Calculated properties

With DFT (r2SCAN), we obtain for SrMg2AsP (space group Cmmm) (superlattice with a 1 + 1 repeat) a computed E_gap of 0.92 eV. With LC-ωPBE, we obtain for Li2Nb2FeRuPb2 (space group P-4m2) (1 + 1 superlattice) (remark: doubtful: differences from other cells or methods may come from unequal k-meshes, smearings or other settings) a computed E_gap of 5.23 eV.